Computed values

## amorphous Al2O3 with 7.2 F per nm², C atom (bonded to 3 H and Si; C-Si 1.87 Å) of intact adsorbed SiMe2(NMe2)2, coverage 0.90 per nm²
HSE06 ΔSCF on r2SCAN+rVV10 geometries results
remark: its lab check passed, but had no case like this; one small patch, and a learned potential made the glass; the surface is metastable, as it has a lower form
C 1s binding energy (referenced to the vacuum level of the adsorbate-free surface, calibrated to one measured line): 291.79 eV

## amorphous InGaZnO₄ surface at a coverage of 6.9 OH per nm², C atom (in C12H33N4Zr; bonded to 2 H, N and C; one of 4 alike) of reacted Zr(NEtMe)4 (turned into C12H33N4Zr (with H from the slab, on Ga and O)), at a coverage of 0.43/nm²
PBEsol ΔSCF on r2SCAN+rVV10 geometries results
remark: its lab check passed, but had no case like this; one small patch, and a learned potential made the glass; the surface is metastable, as it has a lower form; other products may be lower
C 1s binding energy (referenced to the vacuum level of the adsorbate-free surface, calibrated to one measured line): 290.28 eV

## pristine Ta(110), C atom (in C2H2; bonded to H and C, and to 3 Ta of the surface; one of 2 alike) of reacted C2H4 (split into C2H2 (on Ta) and 2 × H (on Ta)), at a coverage of 0.81/nm²
RPBE ΔSCF on r2SCAN+rVV10 geometries results
remark: other products may be lower
C 1s core-level binding energy relative to EF (calibrated against one experimental peak): 283.49 eV

## pristine Pd(111), C atom (bonded to 3 H and N; one of 4 alike) of intact adsorbed SiMe2(NMe2)2, at a coverage of 0.95/nm²
r2SCAN ΔSCF on r2SCAN+rVV10 geometries results
remark: its lab check passed, but had no case like this
C 1s core-level binding energy relative to EF (calibrated against one experimental peak): 285.47 eV

## fluorinated wurtzite ZnO(10-10), with 11.9 F per nm², C atom (bonded to 3 H and N; one of 4 alike) of intact adsorbed SiMe2(NMe2)2, coverage 0.75 per nm²
PBEsol ΔSCF on r2SCAN+rVV10 geometries results
remark: its lab check passed, but had no case like this; the surface is metastable, as it has a lower form; a bond of the surface opens
C 1s binding energy (referenced to the vacuum level of the adsorbate-free surface, calibrated to one measured line): 291.72 eV

## chlorine-passivated Si(111) surface with one Cl per outermost Si atom, C atom (in C4H10AlO; bonded to H, O and 2 C) of reacted AlMe2(OiPr) (split into C4H10AlClO (with Cl from the slab, with no bond to the surface) and CH3 (on Si)), at a coverage of 0.87/nm²
PBEsol ΔSCF on r2SCAN+rVV10 geometries results
remark: its lab check passed, but had no case like this; other products may be lower
C 1s binding energy (referenced to the vacuum level of the adsorbate-free surface, calibrated to one measured line): 291.19 eV

## diamond(100)-2×1, clean, symmetric-dimer model, surface C atom (bonded to H and 3 C; 0.1 Å above the adsorbate-free surface's top heavy atom) beside reacted Hf(NMe2)4 (split into C8H23HfN4 (on C) and H (on C)), at a coverage of 0.99/nm²
HSE06 ΔSCF on r2SCAN+rVV10 geometries results
remark: its lab check passed, but had no case like this; other products may be lower
C 1s binding energy (referenced to the vacuum level of the adsorbate-free surface, calibrated to one measured line): 290.33 eV
C 1s relative binding energy (substrate line set to zero): -0.67 eV

## β-Si₃N₄(0001) surface with 6.0 NH₂ and 6.0 NH groups per nm², C atom (in a molecule with no bond to the surface; bonded to 2 H and 2 C) of intact adsorbed (2,4-dimethylpentadienyl)(ethylcyclopentadienyl)ruthenium, at a coverage of 0.67/nm²
HSE06 ΔSCF on r2SCAN+rVV10 geometries results
remark: its lab check passed, but had no case like this
C 1s binding energy (referenced to the vacuum level of the adsorbate-free surface, calibrated to one measured line): 289.84 eV

## silanol-terminated SiO₂ (α-cristobalite, (101) face) with 4.9 single ≡Si–OH sites per nm², C atom (in C10H28GeO2SbSi2; bonded to 3 H and Si; one of 6 alike) of the adsorbed product of the step O-Ge(OEt)3* + Sb(SiMe3)3 → O-Ge(OEt)2(Sb(SiMe3)2)* + SiMe3(OEt) (earlier: Ge(OEt)4 binds at O-H and loses OEt as EtOH), at a coverage of 0.61/nm²
r2SCAN ΔSCF on r2SCAN+rVV10 geometries results
remark: its lab check passed, but had no case like this; the product may have lower forms; less sure, as electrons probably drifted into a level that the hole pulls down
C 1s binding energy (referenced to the vacuum level of the adsorbate-free surface, calibrated to one measured line): 289.67 eV

## bare Si0.5Ge0.5(100), with buckled dimers (p(2×2)), C atom (in C2H5Zn; bonded to 2 H, C and Zn) of reacted ZnEt2 (split into C2H5Zn (on Ge) and C2H5 (on Si)), coverage 0.82 per nm²
PBEsol ΔSCF on r2SCAN+rVV10 geometries results
remark: its lab check passed, but had no case like this; one random arrangement of the alloy; other products may be lower
C 1s binding energy (referenced to the vacuum level of the adsorbate-free surface, calibrated to one measured line): 288.87 eV

## OH-terminated m-HfO₂(1̄11) (terminal OH: 2.3 nm⁻², bridging OH: 2.3 nm⁻²), C atom (in C10H24N3W; bonded to N and 3 C; C-N 1.44 Å, C-C 1.53 to 1.54 Å) of the adsorbed product of the step O-H* + W(NtBu)2(NMe2)2 → O-W(NtBu)2(NMe2)* + HNMe2, at a coverage of 0.76/nm²
PBEsol ΔSCF on r2SCAN+rVV10 geometries results
remark: its lab check passed, but had no case like this; the product may have lower forms
C 1s binding energy (referenced to the vacuum level of the adsorbate-free surface, calibrated to one measured line): 291.27 eV

## bare θ-TaN(0001), ending in Ta, C atom (in C5HF6O2; bonded to O and 2 C, and to Ta of the surface; one of 2 alike) of reacted hexafluoroacetylacetone (enol) (split into C5HF6O2 (on Ta) and H (on Ta)), at a coverage of 1.12/nm²
r2SCAN ΔSCF on r2SCAN+rVV10 geometries results
remark: its lab check passed, but had no case like this; the surface is metastable, as it has a lower form; other products may be lower
C 1s core-level binding energy relative to EF (calibrated against one experimental peak): 285.19 eV